K4Ag2SbBi (space group Amm2), neutral Bi vacancy, 32-atom cell
functional: AM05
remark: doubtful: the moment doesn't fit the electron count, so bands are partly filled on this k-mesh
net magnetic moment of the simulation cell (spin only): 0.749 μ_B
maximum site-projected spin moment: 0.017 μ_B

Mn2Fe2Co (space group R-3m)
functional: GGA-PBEsol
formation energy from the elements: 0.04 eV/atom

Ru2Si, (010) film, about 8 Å thick
functional: HSE
theoretical bandgap energy: 0.00 eV

ZrTiTe4 (space group P2/m), Sn substituting for Te (next to 1 Ti and 2 Zr), 1 in 16
functional: rVV10
energy of substitution: 1.72 eV

NiAs-type CuSn
functional: r²SCAN
electronic density of states near the Fermi level (within about 0.4 eV): 0.301 states/eV per atom

AgCu2AlS4 (space group I-42m), Ni substituting for Al, 1 in 4
functional: GGA-PBEsol
electronic density of states near the Fermi level (within about 0.4 eV): 0.630 states/eV per atom

MgSrZn, (001)-oriented slab, ~8 Å thick, indexed on the ordered crystal's axes
functional: r²SCAN
theoretical bandgap energy: 0.00 eV

monoclinic Au₄CuPd₃(010) surface (space group C2/m), 4.0 Å thick layer
functional: LDA
electronic density of states near the Fermi level (within about 0.2 eV): 0.686 states/eV per atom

orthorhombic GaRu₂V₂(001) surface (space group Cmcm), 8.3 Å thick layer
functional: WC
electronic density of states near the Fermi level (within about 0.2 eV): 0.898 states/eV per atom

orthorhombic GeMoZr (space group Pnma)
functional: PET-OMat-S (machine-learned potential)
volume per atom: 17.6 Å³/atom

spinel Ga₂O₄Zn, rhodium on the zinc site (RhZn), 1/4 substitution
functional: r²SCAN
energy of substitution: 4.11 eV

tetragonal Ca₂Ir₃RhSn₄ (space group P4̄m2), neutral tin monovacancy (VSn) (site 1 of 3), 30-atom simulation cell
functional: HSE
electronic density of states near the Fermi level (within about 0.4 eV): 0.375 states/eV per atom

tetragonal La₂P₄Pt₃Ru (space group P4̄m2), neutral lanthanum monovacancy (VLa), 30-site supercell, all Δμ = 0 relative to the elemental phases
functional: PET-OMAD-S (machine-learned potential)
defect formation energy: 3.99 eV

orthorhombic NiPTi(001) surface (space group Pnma), 10.3 Å thick layer
functional: GGA-PBEsol
electronic density of states near the Fermi level (within about 0.2 eV): 0.906 states/eV per atom

monoclinic AsPtSb(001) surface (space group P2₁/c), 9.4 Å thick layer
functional: LDA
electronic density of states near the Fermi level (within about 0.2 eV): 0.385 states/eV per atom

tetragonal ScY₂Zn (space group P4mm), lutetium on the yttrium site (LuY) (next to 1 Sc, 8 Y and 4 Zn), 1/16 substitution
functional: GGA-PBEsol
electronic density of states near the Fermi level (within about 0.4 eV): 1.243 states/eV per atom

tetragonal Co₂GePSr(100) surface (space group I4mm), 7.5 Å thick layer
functional: r²SCAN
electronic density of states near the Fermi level (within about 0.2 eV): 0.642 states/eV per atom

orthorhombic ordered Cd₀.₁₂₅Zn₀.₈₇₅O (space group Pmm2)
functional: CAM-B3LYP
theoretical largest eigenvalue gap in the neighborhood of the Fermi level: 5.204 eV
theoretical E_LUMO − E_HOMO: 5.204 eV

orthorhombic Cd₂SSe₂Zn(110) surface (space group Cmc2₁), 12.4 Å thick layer
functional: r²SCAN
surface energy γ: 0.78 J/m2

tetragonal Rh₅ScTi₄(101) surface (space group P4/mmm), 11.7 Å thick layer
functional: r2SCAN+SOC
electron work function: 3.73 eV

trigonal Hf₆In₂N(0001) surface (space group P3̄m1), 15.3 Å thick layer
functional: GGA-PBEsol
electron work function: 4.34 eV

As₂BaIrRu, (100)-oriented slab, about 8 Å thick, with cobalt in place of the outermost ruthenium
functional: GGA-PBEsol
electron work function: 3.76 eV

L12 FePd₃ (space group Pm3̄m), yttrium on the palladium site (YPd), 1/24 substitution
functional: r²SCAN
unit-cell edge length a: 3.893 Å
mean distance between the dopant and its 12 nearest neighbours: 2.837 Å
relative change in volume per atom: 2.495 %

triclinic C₇NH₃S (space group P1)
functional: DD-RSH-CAM
remark: doubtful: this method may have relaxed the cell to another structure than the given one
theoretical bandgap energy: 2.57 eV